Calculated properties

| formula | system | method | remark | result |
|---|---|---|---|---|
| Ge(111) with one H on each top Ge atom | etch step (*Ge)3GeCl + HF(g) → (*Ge)2GeClF + *GeH (HF breaking the Ge-Ge back bond), 1.25 nm² surface cell | ωB97M-V//r2SCAN+rVV10 | r2SCAN+rVV10 missed its lab check on barriers | intrinsic activation energy (relative to the adsorbed reactant) 2.39 eV; energy of the TS referenced to the separated reactants 2.12 eV; activation barrier in the reverse direction 1.56 eV |
| Li/Si co-substituted wurtzite GaN with cation-site fractions of 4.17% Li and 8.33% Si | zero pressure, one Ga42Si4Li2N48 SQS | HSE06 on r2SCAN+rVV10 geometries | this method missed its lab check | calculated E_gap (counting any defect levels) 2.9 eV |
| low quartz (silica) | S_O-S_O associate, charge +1, spin 1/2, about C2 symmetry, nucleus: O with 2 Si at 1.59 to 1.63 Å, 3.17 Å from the atom with the most spin, mean of 2 alike | PBEsol on HSE06 geometries | - | isotropic part of the ¹⁷O hyperfine tensor -0.37 MHz; ¹⁷O dipolar hyperfine coupling T (A∥ = a_iso + 2T) -0.96 MHz; ¹⁷O NQCC -5.11 MHz; site spin magnetisation (Voronoi-cell integration) 0.005 electrons |
| Ga2O3 in the amorphous phase | O atom (bonded to 3 Ga; 2.58 Å from the defect) at an O vacancy holding one H (charge -1; as H on metal; the missing O was bonded to 3 Ga; nearest metals Ga at 1.4 Å, Ga at 1.5 Å, Ga at 2.6 Å, Ga at 2.8 Å and Ga at 3.4 Å) | LAK on r2SCAN geometries | such values missed their lab check; a learned potential made the glass; the structure isn't a minimum in HSE06; metals trap two of the electrons | ¹⁷O NMR quadrupolar coupling parameter C_Q 6.22 MHz |
| substrate-free Hf0.5Zr0.5O2 film with a thickness of 8 cation layers, cut parallel to the (011) plane of the polar Pca21 crystal | polarization along c, alternating Hf/Zr cation planes, biaxially strained by +1.5%, bare surfaces | one-shot HSE06 on r2SCAN+rVV10 orbitals and geometries | not checked against measurements; it may have no barrier to the lower form; only metastable; the k-mesh can miss a band edge | ionization energy at the positive polar face 5.45 eV; ionisation energy at the polarisation's negative face 7.09 eV; EA (positive polar face) 1.38 eV; EA (negative polar face) 3.03 eV; calculated E_gap (counting any surface states) 4.1 eV |
| superlattice of alternating (001) layers of anatase TiO2 and SnO2 | 5/1 periodicity in cation planes, stress-free I-4m2 structure, ideal anatase frame with a ≤ b | PBEsol | the same calculation in PBEsol on the r2SCAN+rVV10 structure missed its lab check | high-frequency dielectric constant along a 6.35; optical dielectric constant along the b axis 6.35; clamped-ion dielectric constant in the c direction 5.82 |
| In-Ga-O in the amorphous phase (In:Ga at. ratio 1:1) | O atom (bonded to 1 In and 2 Ga at 1.88 to 2.26 Å) (the lower in coupling of 2 such), no defects, quench #5 | r²SCAN | such values missed their lab check; a learned potential made the glass | ¹⁷O NMR quadrupolar coupling parameter C_Q 3.09 MHz; asymmetry parameter η of the electric field gradient tensor 0.31 |
| SiH3Cl on Si-terminated IrSi(011) (cell axes b < a < c) pre-covered with 8.9 Cl/nm² | surface cell area 1.57 nm² | rev-vdW-DF2 | this method missed its lab check on clean surfaces | binding energy to the surface (negative if bound) -0.26 eV |
| interstitial O in amorphous InGaZnO4 of low density (5.53 g/cm³) | mean over sites | HSE06 | a learned potential made the glass; not checked against measurements; it may sooner change its charge at some sites; a lower hop is often missed | lowest single-hop barrier (charge -2, the spare oxide ion moves on) 0.99 eV |
| gas-phase reaction VOCl3 + HN(CH3)2 → VO(N(CH3)2)Cl2 + HCl | - | PW6B95-D3(BJ)//ωB97X-D3(BJ) | the same calculation in ωB97M-V missed its lab check on activation energies | enthalpy of activation at 298 K (singlet pathway, from separated reactants) 38.7 kJ mol⁻¹ |
| first transition state in the aqueous cleavage of the Si-O bond of Si(OSiH3)3-OSiH3 (a cluster model of SiO2) by HO2⁻ (keeping its O-O bond) | 3 further explicit waters, etchant at 1 mol/L, associative path; at this point: Si-O forms | B3LYP-D4/C-PCM | - | r(Si–O_leaving) 1.629 Å; modulus of the imaginary frequency ω_i 101 cm⁻¹; forming Si–O bond distance 2.426 Å; attack angle relative to the bond to the leaving group 75 degrees |
| the aqueous equilibrium [Cd(C6H4O2)(H2O)3] + C6H4O2²⁻ ⇌ [Cd(C6H4O2)2(H2O)2]²⁻ + H2O | ligand, in any protonation state: catecholate | ωB97M-V/SMD//B3LYP-D4 with 12 explicit outer waters | this method missed its lab check; the method's mean absolute error on like measurements is 2.5 log units | base-10 logarithm of the binding constant K at 25 °C 6.9; Δ_rG° at 25 °C -39.3 kJ mol⁻¹ |